With PBEsol ΔSCF on r²SCAN+rVV10 geometries, we obtain for a surface Hf atom (bonded to 6 O, and to S of the adsorbate; 3.3 Å below the adsorbate-free surface's top heavy atom) beside intact adsorbed H2S on amorphous HfO2 with a surface OH density of 6.7 nm⁻² (adsorption density 0.84 nm⁻²) (remark: its lab check passed, but had no case like this; one small patch, and a learned potential made the glass; its calibration, in a metal, may not carry over; less sure for a transition metal in a compound) a core-level Hf 4f7/2 binding energy (from the vacuum level of the adsorbate-free surface, calibrated to one measured line) of 20.41 eV.